{"formula": "monoclinic KSnFBr₂", "sg": "P2₁/m", "case": "sheet, 1-layer-thick film", "xc": "HSE06+D3", "ionization potential [eV]": 6.46}
{"formula": "cubic RhPt₃", "sg": "Pm-3m", "xc": "PBEsol+DMFT", "largest lasting moment of a d shell in the paramagnet [μB]": 0.263, "largest instantaneous moment of a d shell [μB]": 1.303, "mass enhancement of the quasiparticles": 1.107}
{"formula": "hexagonal Lu₃Au₅", "sg": "P-62m", "xc": "HSE06", "formation energy [eV/atom]": -0.82}
{"formula": "hexagonal Hf₅Si₃", "sg": "P6₃/mcm", "case": "Ni on the Si site (NiSi), 1 of 12 replaced", "xc": "PBEsol", "substitution energy [eV]": 1.65}
{"formula": "trigonal SrVZnF₆", "sg": "P312", "xc": "PET-OMat-S (machine-learned potential)", "remark": "without LO-TO splitting", "highest zone-center phonon [cm-1]": 418}
{"formula": "orthorhombic Sc₄CdAg", "sg": "Cmmm", "xc": "r2SCAN-L", "density of states within about 0.4 eV of the Fermi level [states/eV per atom]": 1.407}
{"formula": "orthorhombic Ca₂Zn₃GaGe₄", "sg": "C222", "case": "Cd on the Zn site (CdZn) (4-fold site), 1 of 9 replaced", "xc": "PET-OMat-S (machine-learned potential)", "substitution energy [eV]": 0.31}
{"formula": "rhombohedral Sc₂C₃N₆", "sg": "R32", "xc": "PBEsol", "formation energy [eV/atom]": -0.76}
{"formula": "orthorhombic BaIrP (001)", "sg": "Cmce", "case": "11.5 Å thin film", "xc": "r2SCAN+SOC", "density of states within about 0.2 eV of the Fermi level [states/eV per atom]": 0.714}
{"formula": "hexagonal Pt₂B", "sg": "P6₃/mmc", "case": "Li on the Pt site (LiPt), doped with 6.25% lithium", "xc": "r2SCAN+SOC", "density of states within about 0.4 eV of the Fermi level [states/eV per atom]": 0.427}
{"formula": "monoclinic ZnSnSiO₅", "sg": "C2/c", "xc": "r²SCAN", "electron effective mass [m_e]": 0.35}
{"formula": "Li2HgSiSe4", "sg": "I-42m", "xc": "SevenNet-0 (machine-learned potential)", "formation energy [eV/atom]": -0.72}
{"formula": "paraelectric SbSI", "case": "Cd on the Sb site (CdSb), 1 of 8 replaced", "xc": "optB88-vdW", "remark": "doubtful: it includes the strain energy of another functional's geometry", "substitution energy [eV]": 0.78}
{"formula": "orthorhombic BaPb₃V₂O₈", "sg": "Amm2", "xc": "PBEsol", "calculated band gap [eV]": 0.00}
{"formula": "rhombohedral Ti₃Ni₄", "sg": "R-3", "case": "Ta on the Ni site (TaNi) (14-fold site), 1 of 16 replaced", "xc": "SevenNet-0 (machine-learned potential)", "substitution energy [eV]": 1.14}
{"formula": "wurtzite MgS (11-20)", "sg": "P6₃mc", "case": "10.1 Å thin film", "xc": "PBEsol", "surface energy [J/m2]": 0.61}
{"formula": "Heusler VNi₂Al (110)", "case": "4.1 Å thin film", "xc": "mBEEF", "work function [eV]": 4.81}
{"formula": "B20 RuSi", "case": "Re on the Ru site (ReRu), 1 of 16 replaced", "xc": "AK13", "calculated gap between filled and empty levels [eV]": 0.000}
{"formula": "tetragonal ZrTiSn", "sg": "P4/nmm", "case": "Ta on the Zr site (TaZr), 1 of 8 replaced", "xc": "HSEsol", "density of states within about 0.4 eV of the Fermi level [states/eV per atom]": 0.665}
{"formula": "tetragonal Pd₅Cu₄", "sg": "I4/mmm", "xc": "r2SCAN+D3(BJ)-ATM", "density of states within about 0.4 eV of the Fermi level [states/eV per atom]": 0.860}
{"formula": "orthorhombic Y₂Rh₃PdGa₄", "sg": "C222", "case": "Ti on the Y site (TiY), 1 of 6 replaced", "xc": "r²SCAN", "density of states within about 0.4 eV of the Fermi level [states/eV per atom]": 0.546}
{"formula": "La2Zn3Al6", "sg": "P31m", "case": "Hf substituting for La, 1 in 6", "xc": "r2SCAN+SOC", "remark": "doubtful: it includes the strain energy of another functional's geometry", "substitution energy [eV]": 2.04}
{"formula": "Ta4InC2As", "sg": "P-6m2", "xc": "HSE06", "density of states within about 0.4 eV of the Fermi level [states/eV per atom]": 0.317}
{"formula": "tetragonal Sr₂Sb₂Te (101)", "sg": "I4/mmm", "case": "4.2 Å thin film", "xc": "HISS", "calculated band gap [eV]": 1.12}